Compound & System & Method & Remark & C_Q (e²qQ/h) of ¹⁷O [MHz] \\
\hline
InGaZnO$_4$ in the amorphous phase & O atom (bonded to 1 In, 1 Ga and 1 Zn; 2.50 Å from the defect) at an O vacancy holding two H (charge +2; as one H on metal and a hydroxyl; the missing O was bonded to 1 In, 1 Ga and 1 Zn; nearest metals Zn at 1.9 Å, Ga at 2.0 Å, In at 2.5 Å, Ga at 2.7 Å and Ga at 3.1 Å) & HSE06 on r2SCAN geometries & such values missed their lab check; a learned potential made the glass & 5.44 \\